Computed values

Experiment gives URuGa5 (P4/mmm) c = 6.8 Å (HoGa5Co type). At the GGA-PBEsol level, URuGa<sub>5</sub> (space group P4/mmm, no. 123) (remark: not the ground state) shows a cell parameter a of 4.285 Å, a c of 6.667 Å, a mass per unit volume of 9.327 g cm⁻³ and an average nearest-neighbor distance of 2.639 Å.

According to PET-OMat-S (machine-learned potential), Sc3YN2 (space group P63/mmc) (at 4 GPa) has an atomic volume of 16.3 Å3/atom.